Task: estimate the r2SCAN+rVV10 result for the etch step (*O)3SiF + Cl2(g) → (*O)2SiClF + *OCl (Cl2 breaking the Si-O back bond) on amorphous SiO2 with a surface OH density of 4.1 nm⁻² (Si site with initial bond lengths Si-F 1.59 Å and Si-O 1.60, 1.63, 1.63 Å, breaking the 1.63 Å bond, 1.45 nm² cell) (remark: its electronic state is in doubt; one patch of a glass that a learned potential made; one site of one small amorphous model; the reference surface relaxed to a lower form; the surface is metastable, as it has a lower form).
Answer: Si-Cl distance at the transition state (a bond that the reaction forms) 2.14 Å, O-Cl distance at the transition state (a bond that the reaction forms) 2.31 Å, scissile Cl–Cl bond length in the transition-state geometry 2.59 angstrom and silicon–oxygen separation in the transition state for the bond that breaks 2.18 angstrom

Task: estimate the r2SCAN on HSE06 geometries result for the Cr_Hf defect in ordered Hf0.5Zr0.5O2 (space group Pc) (polar orthorhombic phase, Hf and Zr in alternate (001) planes, charge -2, spin 2, about C1 symmetry, nucleus: O with 1 Cr at 2.05 Å, 1 Hf at 2.07 Å and 1 Zr at 2.07 Å, 2.05 Å from the atom with the most spin) (remark: in a test radical the isotropic part was over 25% off the all-electron value).
Answer: ¹⁷O Fermi contact term 1.24 MHz and ¹⁷O dipolar hyperfine coupling T (A∥ = a_iso + 2T) 0.53 MHz

Task: estimate the HSE06 (partly with r2SCAN force constants) + T-matrix and Boltzmann transport result for Bi on C's site in C (space group Fd-3m) (neutral, 1 unpaired electron, 1e20 defects/cm³) (remark: the same calculation in r2SCAN missed its lab check; leaves out scattering by the defect's spin or reorientation; from a small supercell, whose images affect the defect strongly).
Answer: lattice thermal conductivity at 300 K with a boundary scattering length of 20 nm 61.5 W m⁻¹ K⁻¹, lattice thermal conductivity at 300 K with a boundary scattering length of 100 nm 159 W m⁻¹ K⁻¹ and lattice thermal conductivity at 300 K with a boundary scattering length of 1000 nm 277 W m⁻¹ K⁻¹

Task: estimate the r2SCAN-D4/SMD//B3LYP-D4 result for aqueous H2O2 + HCl oxidation of the Si–H bond of Si(OH)3-H (3 additional explicit water molecules, 1 M preassociated etchant, stepwise oxidation) (remark: this method missed its lab check).
Answer: Δ‡G at 25 °C (greatest increase from the reactants or any preceding local minimum) 63.8 kJ mol⁻¹ and log10 k (Eyring, per bond, k in s⁻¹, 25 °C, 1 M preassociated etchant) 1.6

Q: What does DFT-r2SCAN give for an H atom (neighbours In at 1.94 Å (which has 5 O), In at 2.08 Å (4 O); nearest O at 2.59 and 2.65 Å) at an O vacancy holding one H (charge 0; as H on metal; the missing O was bonded to 3 In; nearest metals In at 2.0 Å, In at 2.1 Å, Ga at 2.4 Å, In at 2.6 Å and Ga at 3.1 Å) in amorphous InGaZnO_x (In/Ga/Zn molar ratio 2/3/1) (remark: not checked against measurements; a learned potential made the glass; it may ionize in a larger cell; this form is never the stable one in HSE06)?
A: The Fermi contact term of the ¹H hyperfine interaction is 48.2 MHz, the smallest-magnitude eigenvalue of the ¹H hyperfine matrix is 42.4 MHz, the principal ¹H hyperfine coupling constant of intermediate magnitude is 43.5 MHz and the largest-magnitude eigenvalue of the ¹H hyperfine matrix is 58.6 MHz.

Task: estimate the HSE06 on r2SCAN geometries result for the metal atom (of those within 4 Å) whose 1s level changes most at an O vacancy (charge +2) in amorphous In-Ga oxide (In:Ga = 1:1) (remark: such values missed their lab check, which had only other elements; a learned potential made the glass; some sites aren't minima in HSE06; some sites include a lasting rearrangement of the glass).
Answer: 27-site mean of the magnitude of C_Q = eQV_zz/h for In-115 where the atom in question is In 257 MHz, smallest absolute ¹¹⁵In quadrupole coupling constant C_Q among 27 sites where the atom is In 105 MHz, ¹¹⁵In nuclear quadrupole coupling constant C_Q (absolute value, maximum over 27 indium sites) 414 MHz, spread (1 s.d.) in the absolute value of the nuclear quadrupole coupling constant C_Q of ¹¹⁵In among 27 sites where the atom is indium 74 MHz, absolute value of C_Q(¹¹⁵In), averaged over the 4 sites with 4-fold oxygen coordination 307 MHz and absolute value of C_Q(¹¹⁵In), averaged over the 16 sites with 5-fold oxygen coordination 244 MHz

Q: What does rev-vdW-DF2 give for the reaction Al(C2H5)(hfac)* → Al(hfac)* + C2H5* on Al/Cu-terminated θ-CuAl2(101) (hfac: hexafluoroacetylacetonate) (remark: this method missed its lab check)?
A: The activation energy from the adsorbed reactant is 0.82 eV.

Q: What does r2SCAN+rVV10//rev-vdW-DF2 give for the step from cyclo[C(CHO)CHCHCHCH]* and O* (initial state) to cyclo[C(CO)CHCHCHCH]* and OH* (final state) on the Ir(100) facet (remark: the same calculation in rev-vdW-DF2 missed its lab check)?
A: The barrier height from the separately adsorbed reactants is 0.75 eV.

Task: estimate the harmonic transition-state theory on RPBE//rev-vdW-DF2 result for Br elimination from adsorbed MoO2Br2 to adsorbed MoO2Br on Si-terminated Mo3Si(110) already carrying 7.4 Br/nm² (periodic surface cell of 1.35 square nanometres) (remark: only an estimate, as no saddle converged; may be too fast, as any rise to the separated fragments isn't counted).
Answer: log10 of the reactive uptake coefficient at 300 °C, excluding site blocking by the layer -41.1

Task: estimate the r2SCAN+rVV10 result for a bilayer of HfSSe (S-Hf-Se from the bottom) on ZrS2 in AbC AcB stacking (sites lettered from the bottom, anions in capitals, strained to a common lattice) (remark: not checked against measurements).
Answer: calculated band gap 0.86 eV

Task: estimate the r2SCAN molecular dynamics result for a lattice B atom given an initial recoil energy in BN (space group F-43m) (4 N nearest neighbours, 184-atom supercell at 0 K, initial velocity ~3° from [110] and 38° from the vector to one of those neighbours, aimed to pass 0.1 Å from the B atom 2.5 Å ahead) (remark: not checked against measurements; the damage lies in a narrow window, as a stronger kick left none; from the kinematics of one head-on collision with a free atom).
Answer: threshold Xe ion energy for any lasting displacement damage 92.5 eV and minimum incident electron energy to transfer the threshold displacement energy (any surviving defect) 115 keV

Task: estimate the PBEsol at r2SCAN's lattice result for interstitial H next to interstitial H in cubic Y2O3 (space group Ia-3) (charge 0, C1 symmetry) (remark: the structure may be metastable in r2SCAN).
Answer: shortest H–O bond length at the defect 1.002 angstrom, d(H···O) to the nearest acceptor O facing the defect H closest to O 1.929 angstrom and shortest H–Y bond length at the defect 2.204 angstrom

Task: estimate the DFT-r2SCAN result for Cd on Ga's site next to a vacancy of Ga in zinc-blende GaP (space group F-43m) (in its lowest form at each charge) (remark: not checked against measurements).
Answer: lowest principal value of the force dipole tensor at defect charge q = -2, Fermi level at the top of the valence band (positive when it dilates the crystal) -21.1 eV, intermediate principal value of the force dipole tensor (elastic dipole, positive for dilation of the crystal) in the -2 charge state, E_F at the valence band top 0.6 eV and maximum eigenvalue of the elastic dipole tensor P_ij for q = -2 and E_F = E_VBM (positive = expansive) 2.3 eV

Task: estimate the rev-vdW-DF2//r2SCAN+rVV10 result for fluorinated anatase TiO2(101) slab with 5.2 terminal F nm⁻² and 5.2 bridging F nm⁻², in which 2.6 O nm⁻² have been exchanged, each for 2 F (in-plane supercell area: 1.16 nm2) (remark: a rebuilt layer, which a real surface needn't reach).
Answer: change in the vacuum level from the unmodified surface, with potentials aligned deep in the slab -0.06 eV

Task: estimate the r2SCAN+rVV10 on rev-vdW-DF2 geometries result for an ordered monolayer of the aminosilane C16H37NSi (O-H* + R-SiMe2(NMe2) → O-SiMe2R* + HNMe2, R = dodecyl) on hydroxylated wurtzite ZnO(0001), with 5.6 bridging OH per nm² (Γ = 2.22 molecules nm⁻², 2/cell) (remark: this kind of calculation missed its lab check; the polar slab has an unscreened field; such changes were mostly too negative).
Answer: Φ_coated − Φ_uncoated (step in E_vac at zero band bending) 0.69 eV

Q: What does r2SCAN+rVV10 give for polar orthorhombic (Pca21) HfO2 with Er on 6.25% of the cation sites and compensating vacancies on 1.56% of the O sites ((001) film at -2% biaxial strain, one quasi-random Hf30Er2O63 cell, uniform polarization reversal through the tetragonal structure) (remark: this method missed its lab check; real films switch at far lower fields)?
A: The E_c (intrinsic, max. path slope, forward) is 15.6 MV/cm and the intrinsic E_c from the steepest slope of the path (backward) is 11.7 MV/cm.

Task: estimate the harmonic transition-state theory on RPBE//rev-vdW-DF2 result for the reaction Zr(CH3O)(MeCp)2(CH3)* → Zr(CH3O)(MeCp)2* + CH3* on Al-terminated D023-ZrAl3(110).
Answer: common logarithm of the rate constant of the back reaction in s⁻¹ per site, at 300 °C and unit coverages 0.2 and log10 of the reaction probability per gas-surface collision at 300 °C -14.4

Task: estimate the DFT-r2SCAN result for a Ga atom (with a share of the trapped electrons; neighbours O at 1.83 and 1.95 Å; H at 2.14 Å; nearest metal In at 2.68 Å; 2.06 Å from the defect) at an O vacancy holding one H (charge -1; as H on metal; the missing O was bonded to 3 Ga; nearest metals Ga at 1.5 Å, Ga at 2.1 Å, Ga at 2.4 Å, Ga at 3.7 Å and Ga at 3.8 Å) in amorphous InGaZnO_x (In/Ga/Zn molar ratio 1/4/1) (remark: a learned potential made the glass; metals trap two of the electrons, and in HSE06 such forms are almost never as stable as charge +1).
Answer: change in s-orbital occupation in the atomic sphere relative to the same atom in the defect-free structure 0.24

Task: estimate the HSE06 on r2SCAN geometries result for an In atom (with a share of the trapped electrons; neighbours O at 2.25, 2.26, 2.26 and 2.36 Å; nearest metal Zn at 3.04 Å; 1.9 Å from the defect) at an O vacancy with one H 2.6 Å away (charge -1; as H on metal; the missing O was bonded to 3 In; the metals nearest to the vacant site are In at 1.9 Å, In at 2.2 Å, In at 2.3 Å, In at 2.9 Å and Zn at 3.2 Å) in amorphous InGaZnO_x (In/Ga/Zn molar ratio 10/1/1) (remark: such values missed their lab check, which had only other elements; a learned potential made the glass; it may ionize in a larger cell; metals trap two of the electrons, and in HSE06 such forms are almost never as stable as charge +1).
Answer: ¹¹⁵In C_Q -212 MHz and EFG tensor asymmetry 0.80

Task: estimate the r2SCAN ΔSCF on r2SCAN+rVV10 geometries result for a C atom (bonded to 3 H and In; one of 2 alike) of intact adsorbed (3-dimethylaminopropyl)dimethylindium on adsorbate-free Cu(111) (adsorption density 1.14 nm⁻²) (remark: not checked against measurements; partly dissociated, with a bond stretched by over 18%; at best metastable, as a reacted form is lower).
Answer: core-level C 1s binding-energy shift (relative to C bonded to 3 H and In in gaseous InMe2(dmp), after adding the adsorbate-free surface's work function) -1.16 eV, initial-state part of the C 1s shift (relative to C bonded to 3 H and In in gaseous InMe2(dmp), after adding the adsorbate-free surface's work function) 1.10 eV and final-state (screening) part of the C 1s shift (relative to C bonded to 3 H and In in gaseous InMe2(dmp), after adding the adsorbate-free surface's work function) -2.26 eV

Q: What does optB86b-vdW on r2SCAN geometries give for the Ru_Al defect in OsAl (space group Pm-3m) (remark: not checked against measurements)?
A: The Ru impurity formation energy, referenced to bulk Ru and bulk Al is 2.02 eV.

Task: estimate the r2SCAN+rVV10 on rescaled r2SCAN geometries result for the bound N–vacancy pair, with the vacancy on the W site, in WSi2 (space group I4/mmm) (N coordinated by 4 Si, vacancy formation energy included, N from NH3 releasing H2, removed W referenced to elemental W) (remark: not checked against measurements; vacancy energies converge slowly with the cell's size in this crystal).
Answer: heat of solution without zero-point correction 4.72 eV and energy of dissolution (r2SCAN ZPVE included) 4.30 eV

Task: estimate the r2SCAN+rVV10 result for a single Mn adatom on monolayer MoS2 under 3% of biaxial tension (remark: this method missed its lab check on barriers; may depend on the cell and k-mesh; assumes that the spin changes freely along the path; functionals disagree on its spin).
Answer: adatom migration barrier for hopping in the most favorable direction 0.267 eV

Task: estimate the harmonic transition-state theory on r2SCAN+rVV10//rev-vdW-DF2 result for SiH2Cl2* → SiH2Cl* + Cl* on Co/Si-terminated CoSi(100) with 2.6 acac per nm² (1.56 nm² cell, acac: acetylacetonate) (remark: the same calculation in rev-vdW-DF2 missed its lab check on clean surfaces' barriers; it may split as it lands; the barrier may be too low, as DFT didn't follow the whole path; the slab's lower magnetic state isn't used).
Answer: log10 of the forward rate constant in s⁻¹ at 200 °C 3.6, log10 of the forward rate constant in s⁻¹ at 300 °C 5.0 and log10 of the forward rate constant in s⁻¹ at 400 °C 6.0